MnNi9In2 (space group P4/mmm) by r2SCAN + spin-orbit coupling -> magnetic anisotropy constant 0.070 MJ/m³, magnetic anisotropy energy 0.011 meV per magnetic atom, magnetic anisotropy field 0.29 T, magnetic hardness parameter 0.49, bound on the energy product 72 kJ/m³
Ga2VTi3 (space group P-3m1, no. 164) by r2SCAN + spin-orbit coupling -> magnetic anisotropy constant -0.0048 MJ/m³, magnetic anisotropy energy -0.0028 meV per magnetic atom
Pt9Cr2V (space group P4/mmm, no. 123) by r2SCAN + spin-orbit coupling -> magnetic anisotropy constant -0.29 MJ/m³, magnetic anisotropy energy -0.11 meV per magnetic atom
V2Ba2RbF11 (space group I4/mmm, no. 139) by r2SCAN + spin-orbit coupling -> magnetic anisotropy constant -0.25 MJ/m³, magnetic anisotropy energy -0.21 meV per magnetic atom
V5Ge2Si (space group I4/mcm, no. 140) by r2SCAN + spin-orbit coupling -> magnetic anisotropy constant 0.28 MJ/m³, magnetic anisotropy energy 0.048 meV per magnetic atom
ZnCo2La (space group R-3m, no. 166) by r2SCAN + spin-orbit coupling -> magnetic anisotropy constant -0.23 MJ/m³, magnetic anisotropy energy -0.054 meV per magnetic atom
RhMnZr2 (space group P4/mmm, no. 123) by r2SCAN + spin-orbit coupling -> magnetic anisotropy constant -0.25 MJ/m³, magnetic anisotropy energy -0.11 meV per magnetic atom
RuFeV14 (space group P4/mmm, no. 123) by r2SCAN + spin-orbit coupling -> magnetic anisotropy constant -0.087 MJ/m³, magnetic anisotropy energy -0.038 meV per magnetic atom
NaVSi2O6 (space group C2/c) by r2SCAN + spin-orbit coupling -> magnetic anisotropy constant 0.0059 MJ/m³, magnetic anisotropy energy 0.0039 meV per magnetic atom
CaFeSi3 (space group I4mm) by r2SCAN + spin-orbit coupling -> magnetic anisotropy constant 0.15 MJ/m³, magnetic anisotropy energy 0.073 meV per magnetic atom
AlFe8Ta3 (space group P3m1, no. 156) by r2SCAN + spin-orbit coupling -> magnetic anisotropy constant 1.41 MJ/m³, magnetic anisotropy energy 0.17 meV per magnetic atom, magnetic anisotropy field 3.1 T, magnetic hardness parameter 1.15, bound on the energy product 267 kJ/m³
Rh3Ni2V3 (space group Pmmm, no. 47) by r2SCAN + spin-orbit coupling -> magnetic anisotropy constant 0.013 MJ/m³, magnetic anisotropy energy 0.0084 meV per magnetic atom
Al4Co5Sc (space group P4/mmm, no. 123) by r2SCAN + spin-orbit coupling -> magnetic anisotropy constant 0.19 MJ/m³, magnetic anisotropy energy 0.030 meV per magnetic atom
FeZr6Hf2 (space group P-62m, no. 189) by r2SCAN + spin-orbit coupling -> magnetic anisotropy constant -0.29 MJ/m³, magnetic anisotropy energy -0.36 meV per magnetic atom
Ru3Fe (space group Pmmn, no. 59) by r2SCAN + spin-orbit coupling -> magnetic anisotropy constant 0.18 MJ/m³
FeRh6Pd (space group P4/mmm) by r2SCAN + spin-orbit coupling -> magnetic anisotropy constant 0.26 MJ/m³, magnetic anisotropy energy 0.18 meV per magnetic atom
CoIr3 (space group Pm-3m) by r2SCAN + spin-orbit coupling -> magnetic anisotropy constant 7.65 MJ/m³, magnetic anisotropy energy 2.6 meV per magnetic atom
Cr5Ge3C (space group P63/mcm) by r2SCAN + spin-orbit coupling -> magnetic anisotropy constant -0.27 MJ/m³, magnetic anisotropy energy -0.040 meV per magnetic atom
MoCoZn (space group I4mm) by r2SCAN + spin-orbit coupling -> magnetic anisotropy constant 0.065 MJ/m³, magnetic anisotropy energy 0.016 meV per magnetic atom
Rh2Ni5Co (space group I4/mmm, no. 139) by r2SCAN + spin-orbit coupling -> magnetic anisotropy constant 0.82 MJ/m³, magnetic anisotropy energy 0.079 meV per magnetic atom, magnetic anisotropy field 2.2 T, magnetic hardness parameter 1.06, bound on the energy product 182 kJ/m³
Ru2FeHf3 (space group P4/mmm, no. 123) by r2SCAN + spin-orbit coupling -> magnetic anisotropy constant -0.50 MJ/m³, magnetic anisotropy energy -0.31 meV per magnetic atom
Mn6Fe7 (space group R-3m) by r2SCAN + spin-orbit coupling -> magnetic anisotropy constant -1.20 MJ/m³, magnetic anisotropy energy -0.096 meV per magnetic atom
CuNi12Mn3 (space group P4/mmm, no. 123) by r2SCAN + spin-orbit coupling -> magnetic anisotropy constant -0.22 MJ/m³, magnetic anisotropy energy -0.016 meV per magnetic atom
FePd13 (space group C2/m) by r2SCAN + spin-orbit coupling -> magnetic anisotropy constant 0.81 MJ/m³, magnetic anisotropy energy 1.1 meV per magnetic atom, magnetic anisotropy field 4.6 T, magnetic hardness parameter 2.30, bound on the energy product 38 kJ/m³
Co3FeTi4 (space group P4/mmm, no. 123) by r2SCAN + spin-orbit coupling -> magnetic anisotropy constant -0.014 MJ/m³, magnetic anisotropy energy -0.0024 meV per magnetic atom
Pd4Fe (space group I4/m, no. 87) by r2SCAN + spin-orbit coupling -> magnetic anisotropy constant -0.067 MJ/m³, magnetic anisotropy energy -0.030 meV per magnetic atom
GaCrNbC (space group P-3m1, no. 164) by r2SCAN + spin-orbit coupling -> magnetic anisotropy constant -0.19 MJ/m³, magnetic anisotropy energy -0.063 meV per magnetic atom
Ga2Ni9V (space group P4/mmm, no. 123) by r2SCAN + spin-orbit coupling -> magnetic anisotropy constant -0.021 MJ/m³, magnetic anisotropy energy -0.0035 meV per magnetic atom
ZnNi4Ca (space group P-6m2, no. 187) by r2SCAN + spin-orbit coupling -> magnetic anisotropy constant -0.32 MJ/m³, magnetic anisotropy energy -0.041 meV per magnetic atom
VMgTlBr6 (space group C2, no. 5) by r2SCAN + spin-orbit coupling -> magnetic anisotropy constant 0.072 MJ/m³, magnetic anisotropy energy 0.13 meV per magnetic atom
Fe2CoSnC (space group Cmmm) by r2SCAN + spin-orbit coupling -> magnetic anisotropy constant 0.77 MJ/m³, magnetic anisotropy energy 0.14 meV per magnetic atom
Fe9YLa2 (space group R-3m, no. 166) by r2SCAN + spin-orbit coupling -> magnetic anisotropy constant -0.33 MJ/m³, magnetic anisotropy energy -0.045 meV per magnetic atom